{"formula": "InAl3As4", "sg": "P-43m", "case": "W(i), an ordered alloy", "xc": "DFT-r2SCAN", "QTAIM charge of the W atom with the defect in the +3 charge state [e]": 0.55, "QTAIM charge of the W atom with the defect in the +2 charge state [e]": 0.22, "QTAIM charge of the W atom with the defect in the +1 charge state [e]": -0.14, "QTAIM charge of the W atom with the defect in the 0 charge state [e]": -0.42}